At the HSE level, the V_Ga–Ti_Ga center in beta-Ga₂O₃ (charge +1, spin 1/2, on the Ga site with 4 O at a mean 1.84 Å and the Ga site with 4 O at a mean 1.84 Å, about C2 symmetry, nucleus: Ga with 6 O at 1.92 to 2.10 Å, 1.99 Å from the atom with the most spin, mean of 4 alike) (remark: the ground state is unsure; may be spin-contaminated; the isotropic part lacks core polarization) shows an A_iso(⁶⁹Ga) of -81.6 MHz and a Ga-69 dipolar hyperfine constant A_dip (A∥ = A_iso + 2A_dip) of -0.72 MHz.
According to HSE, interstitial Pt in wurtzite GaN [P63mc] (charge +3, spin 1/2, about C1 symmetry, nucleus: Ga with 4 N at 1.93 to 1.98 Å, 4.32 Å from the atom with the most spin) (remark: this charge is never the stable one; the isotropic part lacks core polarization) has an A_iso(⁶⁹Ga) of 85.7 MHz and a Ga-69 dipolar hyperfine constant A_dip (A∥ = A_iso + 2A_dip) of 15.4 MHz.
According to r2SCAN on HSE06 geometries, the Co_Ga defect in GaAs (charge -1, spin 3/2, about Td symmetry, nucleus: Ga with 4 As at 2.45 to 2.46 Å, 6.92 Å from the atom with the most spin, mean of 12 alike) (remark: the isotropic part lacks core polarization; in a test radical the isotropic part was over 25% off the all-electron value) has an A_iso(⁶⁹Ga) of 1.23 MHz and a Ga-69 dipolar hyperfine constant A_dip (A∥ = A_iso + 2A_dip) of 0.09 MHz.
According to r2SCAN on HSE06 geometries, the Hᵢ–Te_P center in GaP (charge +1, spin 1/2, about Cs symmetry, nucleus: Ga with 4 P at 2.36 to 2.62 Å, with the most spin) (remark: this charge is never the stable one; the isotropic part lacks core polarization; in a test radical the isotropic part was over 25% off the all-electron value) has an A_iso(⁶⁹Ga) of 1158 MHz and a Ga-69 dipolar hyperfine constant A_dip (A∥ = A_iso + 2A_dip) of 65.0 MHz.